First-principles data

formula	symmetry	system	functional	remark	result
amorphous CaMgSi2O6 with one added Ru atom	-	+1 charge state, Fermi level at the middle of the gap, averaged over supercells using the most stable site in each	DD-PBE0 on r²SCAN geometries	not checked against measurements; a learned potential made the glass	solution energy (against a free Ru atom) -2.43 eV
gallium vacancy near the interface of SiO2 with the (1-100) surface of GaN	-	distance from interface 2 into GaN = 4.3 Å, 4 bonds to N	HSE06	one site in one model; the defect moves or rebonds away from this site	net spin moment (charge state +3) 0.00 μB; shortest distance across the vacancy, N-N (charge state +3) 1.11 Å
α-cristobalite SiO2(101) with 4.9 single silanols per nm²	-	surface O atom (bonded to H and Si, and to Fe of the adsorbate; level with the adsorbate-free surface's top heavy atom) beside the adsorbed product of the step O-H* + Fe(iPr-amd)2 → O-Fe(iPr-amd)* + HiPr-amd (iPr-amd = N,N'-diisopropylacetamidinato), coverage 0.61 per nm²	r²SCAN ΔSCF on r²SCAN+rVV10 geometries	its lab check passed, but had no case like this; the product may have lower forms	initial-state part of the O 1s shift (relative to the substrate's own line) 0.94 eV
fluorinated ZnO(10-10) (wurtzite) with F at 11.9 per nm²	-	F atom (in F6W; bonded to W; one of 2 alike) of reacted WF6 (split into F5W (on O and Zn) and F (on Zn)), 0.75 nm⁻² coverage	PBEsol ΔSCF on r²SCAN+rVV10 geometries	its lab check passed, but had no case like this; the surface is metastable, as it has a lower form; other products may be lower; less sure, as electrons probably drifted into a level that the hole pulls down	core-level F 1s binding energy (from the vacuum level of the adsorbate-free surface, calibrated to one measured line) 691.91 eV
GaAs(110):OH,H (OH on each top Ga, H on each top As)	-	recoil ejection of AsH from the surface, individual trajectory after a 8.669 eV surface-normal kick toward the vacuum on AsH as a whole, linked to the slab by 3 As–Ga bonds, its As located 2.08 Å below the uppermost atom, 1.35 nm² cell at 0 K	r²SCAN molecular dynamics	-	rise of the AsH (at 11.8 fs) 0.540 Å; rise of the AsH (at 23.8 fs) 1.06 Å; rise of the AsH (at 35.8 fs) 1.51 Å; rise of the AsH (at 51.66 fs) 2.02 Å; rise of the AsH (at 69.79 fs) 2.51 Å; rise of the AsH (at 93.94 fs) 3.03 Å
an O vacancy near the interface of amorphous Al2O3 on amorphous SiO2	-	1.2 Å into the amorphous Al2O3 from interface 2	r²SCAN	one site in one model; one charge is only metastable; the glass itself may hold the carrier; the same calculation in HSE06 missed its lab check	transition level above valence band of amorphous Al2O3 (-1/-2) 4.52 eV
ZnGaInO4	P2/m	substitutional Re on the Ga site, Ga and Zn ordered in rows, charge +1, spin 3/2, about C1 symmetry, nucleus: Ga with 4 O at 1.88 to 1.92 Å, 3.18 Å from the atom with the most spin	HSE06	-	quadrupole coupling eQVzz/h of ⁶⁹Ga -11.9 MHz; field-gradient asymmetry η 0.63; net spin on the atom (in its Voronoi cell) 0.012 electrons; net s spin on the atom (in its PAW sphere) 0.008 electrons; net p spin on the atom (in its PAW sphere) 0.005 electrons
hydroxylated monoclinic HfO2(-111) with terminal and bridging OH densities of 2.3 and 2.3 nm⁻² respectively	-	band of the skeletal bend at Mo bonded to five F and two O (mixed with the skeletal bend at Hf bonded to F and six O; the lower in wavenumber of 2 such; one mode per cell) at the reacting site after the step O-H* + MoF6 → O-MoF5* + HF, simulation cell of 1.3 nm²	rev-vdW-DF2	such values missed their lab check in r2SCAN+rVV10; other bonds also changed, which the equation doesn't show; the product may have lower forms; less sure, as it couples to atoms that were held	harmonic wavenumber 305 cm-1
MgO	Fm-3m	Ag on Mg's site, charge 0, spin 1/2, about D4h symmetry, nucleus: Mg with 6 O at 2.09 to 2.13 Å, 2.99 Å from the atom with the most spin, mean of 8 alike	PBEsol on HSE06 geometries	the isotropic part lacks core polarization	isotropic ²⁵Mg hyperfine coupling a 0.63 MHz; axial ²⁵Mg hyperfine coupling b (A∥ = a + 2b) -0.10 MHz
a-Ga-Zn-O (cation ratio Ga:Zn = 2:1)	-	Ga atom (bonded to 4 O; to 5 O without the defect; 2.77 Å from the defect) at an O vacancy with one H 4.1 Å away (charge -1; as H on metal; the missing O was bonded to 2 Ga and 1 Zn; the metals nearest to the vacant site are Zn at 1.3 Å, Ga at 1.4 Å, Ga at 2.5 Å, Ga at 3.3 Å and Ga at 3.7 Å)	r²SCAN	such values missed their lab check; a learned potential made the glass; metals trap two of the electrons; includes a lasting rearrangement of the glass	quadrupole coupling C_Q of ⁷¹Ga -30.1 MHz; field-gradient asymmetry η 0.54
NbAs	I41md	free-standing 0.69 nm thick (100) film, 4 layers of atoms, upper face decorated with ordered nitrogen adatoms (2.4 nm⁻²), J ∥ [001], T = 300 K	RPBE on rescaled r²SCAN geometries	not checked against measurements; functionals differ widely on its moments	ballistic conductance per width (Fermi level shifted by -0.2 eV) 1.25 G₀/nm; ballistic conductance per width (Fermi level shifted by -0.1 eV) 0.974 G₀/nm; ballistic conductance per width (Fermi level shifted by +0.1 eV) 0.796 G₀/nm; ballistic conductance per width (Fermi level shifted by +0.2 eV) 1.27 G₀/nm
an O vacancy with added S near the interface of amorphous ZrO2 on amorphous Al2O3	-	0.1 Å into the amorphous Al2O3 from interface 1	TASK	one site in one model; a metastable level in HSE06; the passivant doesn't stay bonded at the defect; the defect moves or rebonds away from this site; includes a wider rearrangement of the stack; an unsure charge correction; the same calculation in HSE06 missed its lab check	transition level above valence band of amorphous ZrO2 (+6/+5) 2.49 eV